Simulation summary

Cr3Si-type Nb$_{3}$Rh, W-for-Nb substitution ($\mathrm{W_{Nb}}$), 1/24 substitution by r²SCAN => ΔE$_{sub}$ 0.60 eV